Computed values

r²SCAN ΔSCF on r²SCAN+rVV10 geometries run on monoclinic HfO2(-111) hydroxylated to 2.3 bridged and 2.3 terminal OH groups/nm², N atom (bonded to 2 C and Sn; N-C 1.44 to 1.45 Å, N-Sn 2.08 Å) of intact adsorbed Sn(NMe2)4, coverage 0.76 per nm² (remark: not checked against measurements; at best metastable, as a reacted form is lower) finished: ΔE_B(N 1s) vs. gas-phase Sn[N(CH3)2]4 (N bonded to 2 C and Sn) = -1.05 eV, initial-state contribution to the N 1s core-level shift relative to N bonded to 2 C and Sn in gas-phase Sn(NMe2)4 = -0.16 eV, final-state contribution to the N 1s core-level shift vs. N bonded to 2 C and Sn in gas-phase Sn(NMe2)4 = -0.89 eV
r²SCAN ΔSCF run on wurtzite GaN, Li_Ga-F_N pair, charge 0, atom: N with 3 Ga at 1.88 to 1.90 Å and 1 Li at 1.97 Å, 2.0 Å from the defect (remark: such values missed their lab check) finished: N 1s core-level shift relative to the perfect crystal = -1.04 eV, N 1s BE shift due to initial-state effects, relative to the perfect lattice = -1.14 eV, final-state relaxation contribution to the N 1s BE shift from the perfect-lattice value = 0.10 eV
r²SCAN ΔSCF on HSE06 geometries run on SiO2/GaN(1-100), N atom (bonded to 1 Si at 1.78 Å and 3 Ga at 1.88 to 1.96 Å; 1.9 Å from the defect's centre; 0.9 Å into the GaN from the interface) at a Ga dangling bond (backed by three N) (charge +1; 1.0 Å into the GaN from the interface) in a stack (remark: atoms' shifts narrowly missed their lab check; one small model of the interface) finished: N 1s BE shift vs. the same atom without the defect = 1.04 eV
PBEsol ΔSCF on r²SCAN+rVV10 geometries run on Si0.5Ge0.5(100)-2×1 with 1 ML of H (one on every dimer atom), N atom (in C6H18AlN3; bonded to 2 C and Al, and to Si of the surface) of reacted Al(NMe2)3 (inserted into a surface Ge-Si bond), coverage 0.82 per nm² (remark: not checked against measurements; one random arrangement of the alloy; other products may be lower) finished: N 1s CLS (reference: N bonded to 2 C and Al in gas-phase Al(N(CH3)2)3) = 0.88 eV
PBEsol ΔSCF on HSE06 geometries run on SiO2/Si3N4, N atom (bonded to 2 Si at 1.73 to 1.76 Å and 1 P at 1.76 Å; bonded to the added P; 1.9 Å into the amorphous Si3N4 from the interface) at a Si dangling bond (backed by three N) with P in place of the Si (charge 0; 2.1 Å into the amorphous Si3N4 from the interface) in a stack (remark: atoms' shifts narrowly missed their lab check; one small model of the interface) finished: N 1s core-level shift with respect to the mean binding energy in the interior of a-Si3N4 without the defect = 0.42 eV, N 1s ΔBE (initial-state part, ref. mean BE inside a-Si3N4 without the defect) = 0.41 eV, ΔBE(N 1s), final-state component, w.r.t. avg. BE inside defect-free a-Si3N4 = 0.01 eV
PBEsol ΔSCF on r²SCAN+rVV10 geometries run on β-Si3N4(0001) slab terminated by 6.0 NH2 and 6.0 NH per square nanometer of surface, N atom (in a molecule with no bond to the surface; bonded to 2 C and Si; accepting an H bond from N; one of 3 alike) of intact adsorbed SiH(NMe2)3, coverage 0.67 per nm² (remark: not checked against measurements) finished: N 1s XPS chemical shift vs. gas-phase SiH[N(CH3)2]3 (N bonded to 2 C and Si) = -0.60 eV
PBEsol ΔSCF on HSE06 geometries run on Si3N4 on Si(111), N atom (bonded to 1 H at 1.02 Å and 2 Si at 1.67 to 1.72 Å; 5.7 Å from the defect's centre; 1.5 Å into the amorphous Si3N4 from the interface) at an N vacancy (charge -1; 1.2 Å into the amorphous Si3N4 from the interface) in a stack (remark: atoms' shifts narrowly missed their lab check; one small model of the interface) finished: N 1s core-level shift with respect to the mean binding energy in the interior of a-Si3N4 without the defect = -0.17 eV, N 1s ΔBE (initial-state part, ref. mean BE inside a-Si3N4 without the defect) = -0.23 eV, ΔBE(N 1s), final-state component, w.r.t. avg. BE inside defect-free a-Si3N4 = 0.06 eV
r²SCAN ΔSCF on r²SCAN+rVV10 geometries run on hydroxylated (001) surface of anatase TiO2 with 4.7 terminal OH groups per nm², N atom (bonded to C and N, and to Ti of the surface) of intact adsorbed 1,2,4-triazole, coverage 0.78 per nm² (remark: not checked against measurements; the real surface's full reconstruction is left out) finished: core-level N 1s binding-energy shift (relative to N bonded to C and N in gaseous triazole) = -0.04 eV, initial-state part of the N 1s shift (relative to N bonded to C and N in gaseous triazole) = 1.65 eV, final-state (screening) part of the N 1s shift (relative to N bonded to C and N in gaseous triazole) = -1.69 eV